hexagonal GaN, (Mg_Ga + Be_Ga) complex, charge -1, spin 1/2, about C1 symmetry, nucleus: Ga with 4 N at 1.94 to 1.96 Å, 3.43 Å from the atom with the most spin
functional: HSE
quadrupole coupling eQVzz/h of ⁶⁹Ga: -8.82 MHz
field-gradient asymmetry η: 0.52
net spin on the atom (in its Voronoi cell): -0.003 electrons
net s spin on the atom (in its PAW sphere): -0.001 electrons
net p spin on the atom (in its PAW sphere): -0.002 electrons
net d spin on the atom (in its PAW sphere): 0.001 electrons

reaction AlH* → Al* + H* on Al/Cu-terminated θ-CuAl2(101)
functional: RPBE//rev-vdW-DF2
remark: this method puts whole depositions too far uphill
reaction energy (each species adsorbed separately): -0.23 eV

amorphous mixed oxide of indium, gallium and zinc in the atomic proportions 1:3:6, O atom (bonded to 3 Ga; 3.87 Å from the defect) at an O vacancy holding two H (charge +2; as one H on metal and a hydroxyl; the missing O was bonded to 1 Ga and 3 Zn; nearest metals Ga at 1.6 Å, Zn at 2.1 Å, Zn at 2.1 Å, Zn at 2.6 Å and In at 3.4 Å)
functional: r²SCAN
remark: such values missed their lab check; a learned potential made the glass
quadrupole coupling C_Q of ¹⁷O: 4.19 MHz
field-gradient asymmetry η: 0.50

the aqueous cleavage of the Si-O bond of Si(CH3)2(OH)-OSi(OH)3 (a cluster model of a low-k organosilicate) by HF with H3O⁺, 3 further explicit waters, etchant at 1 mol/L, its parts already together, direct path with no adduct
functional: PBE0-D3(BJ)/SMD//B3LYP-D4
remark: this method missed its lab check
log10 of the Eyring rate per bond in s⁻¹ (25 °C, 1 mol/L of preassociated etchant): -0.9

hydroxylated wurtzite ZnO(10-10) with 3.0 terminal OH, 3.0 bridging OH and 3.0 H2O per nm², W atom (in F5W; bonded to 5 F, and to O of the surface) of the adsorbed product of the step O-H* + WF6 → O-WF5* + HF, surface coverage 0.75 nm⁻²
functional: HSE06 ΔSCF on r2SCAN+rVV10 geometries
remark: its lab check passed, but had no case like this; its calibration, in a metal, may not carry over; the product may have lower forms; less sure, as electrons probably drifted into a level that the hole pulls down; functionals disagree widely; less sure for a transition metal in a compound
core-level W 4f7/2 binding energy (from the vacuum level of the adsorbate-free surface, calibrated to one measured line): 42.71 eV

gas-phase abstraction Cu(hfac)(cod) + OH → Cu(cyclo[CH2CH2CHCHCH2CHCHCH])(hfac) + H2O, cod: 1,5-cyclooctadiene, hfac: hexafluoroacetylacetonate
functional: ωB97X-D3(BJ)
activation entropy at 298 K and 1 bar (from separated reactants, doublet path): -158.3 J/(mol K)
zero-point contribution to the activation enthalpy (from separated reactants, doublet path): 0.2 kJ/mol

MoO2Br2* → MoO2Br* + Br* on Mo(321) precovered with 16.2 B/nm², cell cross-section 1.11 nm^2
functional: RPBE//rev-vdW-DF2
remark: the search may have missed a lower arrangement of the layer; the clean surface's value is doubtful
energy of the transition state less that on the clean surface, both relative to the gas: 3.07 eV

amorphous mixed oxide of indium, gallium and zinc in the atomic proportions 5:1:6, Ga atom (neighbours O at 1.81, 1.89 and 1.89 Å; H at 1.62 Å; nearest metal In at 3.04 Å; 1.62 Å from the defect) at an O vacancy holding one H (charge 0; as H on metal; the missing O was bonded to 1 In, 1 Ga and 1 Zn; nearest metals Ga at 2.0 Å, In at 2.1 Å, Zn at 2.5 Å, Zn at 3.3 Å and Zn at 3.7 Å)
functional: LAK on r2SCAN geometries
remark: not checked against measurements; a learned potential made the glass; it may ionize in a larger cell; the isotropic part lacks core polarization; this form is never the stable one in HSE06
isotropic ⁶⁹Ga hyperfine coupling: 166 MHz
principal ⁶⁹Ga hyperfine value (smallest in size): 153 MHz
principal ⁶⁹Ga hyperfine value (middle in size): 156 MHz
principal ⁶⁹Ga hyperfine value (largest in size): 191 MHz